Calculated properties

LAK on r²SCAN geometries predicts that an O atom (bonded to 1 In, 2 Ga and 1 Zn; 2.65 Å from the defect) at interstitial H (charge -1; as H on metal; nearest metals Zn at 1.7 Å, Zn at 2.0 Å, In at 2.4 Å, In at 2.8 Å and Ga at 3.6 Å) in a-In–Ga–Zn–O with cation ratio In:Ga:Zn = 2:3:1 (remark: such values missed their lab check; a learned potential made the glass; usually not the lowest form at this charge; includes a lasting rearrangement of the glass) has a ¹⁷O C_Q of -2.89 MHz.

rev-vdW-DF2 gives an ordered monolayer of the thiol C6H6S (R-SH → RS* + ½ H2, R = phenyl) on bare Cu(110) (3.19 molecules per nm², 2 per cell) (remark: this kind of calculation missed its lab check; without the metal adatoms that real thiolates bind; a ring has leant over, and binds through its carbons) an adlayer thickness from the outermost atom of the uncoated surface to that of the adsorbates, disregarding hydrogen of 3.9 Å.

HSE06 hybrid DFT predicts that the La_Al-La_Al associate in sapphire (Al₂O₃) (most stable configuration of each charge state) (remark: not checked against measurements) has a ΔEf (q = 0) at a hydrostatic volume change ΔV/V0 = -1.5% of 854 meV, a ΔEf (q = 0) at a hydrostatic volume change ΔV/V0 = +1.5% of -834 meV, a formation energy at -2% (001) biaxial strain relative to the unstrained crystal, q = 0 of 2502 meV, a formation energy at +2% (001) biaxial strain relative to the unstrained crystal, q = 0 of -2323 meV, a change in defect formation energy at -1% strain under uniaxial stress along [100] for charge state 0, most favorable orientation of 410 meV and a change in defect formation energy at +1% strain under uniaxial stress along [100] for charge state 0, most favorable orientation of -444 meV.

r2SCAN meta-GGA predicts that beryllium diffusing by the vacancy mechanism in N1 V1 (space group P6̄m2) (at a N lattice site with a paired N vacancy, rich limits bounded by the pure elements or by spontaneously forming vacancies, no competing compounds included) (remark: this method missed its lab check; a structure wasn't relaxed in its final electronic state; diffusion in real samples may be far faster) has an Ea for diffusion, equilibrium cv, V-rich of 3.17 eV and an Ea for diffusion, equilibrium cv, N-rich of 5.87 eV.

r²SCAN+rVV10 gives a short-circuited metal-insulator-metal stack (metal: Ta(111), insulator: wurtzite Al₀.₈₆B₀.₁₄N(0001)) (8 cation planes thick, ordered alloy with zigzag chains of the rarer cation, bcc Ta strained to fit the film, single domain, planes counted from the interface that the polarization points away from) (remark: not checked against measurements; an electrode reconstructed; an interface reacted) a layer-resolved out-of-plane cation–anion polar shift (cation layer 7) of 0.55 Å and a layer-resolved out-of-plane cation–anion polar shift (cation layer 8) of 0.59 Å.

r²SCAN+rVV10 gives the reaction CuCl(NH3)* + H* (on O) → Cu vacancy holding 1 H + CuCl(NH3)(g) at a top Cu atom (originally bonded to 1 O) on Cu₂O (111) surface, no adsorbates (periodic surface cell, 1.24 nm² in area) (remark: not checked against measurements; a state may be metastable; its electronic state is in doubt) an energy to desorb the etch product of 2.42 eV.

r²SCAN molecular dynamics predicts that one impact of a neutral 25 eV Ne atom on Si(100)-2×1 fully covered by F-Si-Si-F dimers (normal incidence aimed 1.31 Å from one Si and 0.63 Å from another, these lying 2.5 Å and 3.9 Å below the top respectively, slab at 0 K, host's highest atom as depth zero with negative values above it) (remark: one trajectory, not a mean) has a potential energy gain after 532.7 fs of 9.83 eV.

r²SCAN molecular dynamics predicts that one impact of a neutral 25 eV Ar atom on low-quartz SiO₂(0001) with 9.7 geminal silanol groups per square nanometre (normal incidence, impact parameter 1.53 Å to a topmost O and 1.77 Å to H at 0.1 Å below the top, T = 0 K) (remark: not checked against measurements; one trajectory, not a mean) has an angle of reflection θr of Ar relative to the normal of 17 ° and a lab-frame scattering angle of reflected Ar w.r.t. its incident direction of 163 °.

TASK on r²SCAN geometries predicts that monoclinic β-Ga₂O₃ (C2/m) with 4.17% of the Ga atoms replaced by P (1.6×10²¹ cm⁻³) (neutral impurity under periodic boundary conditions, site surrounded by 4 O, site-symmetry group m (Cs), cell held at the undoped r2SCAN lattice, without spin-orbit coupling) (remark: not checked against measurements; another form is close in energy, and other methods may prefer it) has a doped-to-undoped conduction band velocity ratio at the filling level for one electron per dopant, corrected for supercell band folding of 0.95, an unfolded conduction-band spectral weight at the Fermi level expected for one electron per dopant of 78 %, a P character of the conduction band at the Fermi level corresponding to one electron per dopant of 2.8 % and a conduction-band character from the original atom on the dopant site before substitution, at the one-electron-per-dopant Fermi level of 2.2 %.

r²SCAN+rVV10//rev-vdW-DF2 gives AlI₂ adsorbed on the Cl-precovered (6.6 nm⁻²), Al/Co-terminated CoAl(110) surface (slab area 0.91 × 10⁻¹⁴ cm² per cell) (remark: the same calculation in rev-vdW-DF2 missed its lab check on clean surfaces; an adsorbed state may be short-lived; the slab's lower magnetic state isn't used) an energy of formation from Al(s), HI(g) and H₂(g) of -3.52 eV.

binary-encounter-Bethe (BEB) theory on G0W0 levels//ωB97X-D3(BJ) predicts that gaseous SeHEt (name: ethylhydridoselenium) (remark: not checked against measurements) has an incident electron energy at maximum ionization cross section of 64 eV.

HSE06 hybrid DFT predicts that the Zn_Ga-v_As associate in As1 Ga1 (charge -1, spin 1/2, about Cs symmetry, nucleus: Ga with 3 As at 2.49 Å, with the most spin) (remark: this charge is never the stable one; the isotropic part lacks core polarization) has a ⁶⁹Ga principal hyperfine coupling constant (smallest in magnitude) of 2137 MHz, a gallium-69 hyperfine parameter along the principal axis of second-strongest coupling of 2137 MHz and a ⁶⁹Ga principal hyperfine coupling constant (largest in magnitude) of 2342 MHz.